compound & symmetry & functional & volume [Å³/atom] \\
\hline
CuAuNa6O4 & Cmmm & PBE & 18.0 \\